Simulation summary

## Rh2YSi2 in I4/mmm
r²SCAN results
net spin moment: 0.00 μB/atom

## CsNaAsH in P3m1
r2SCAN+rVV10 results
atomic volume: 28.4 Å³ per atom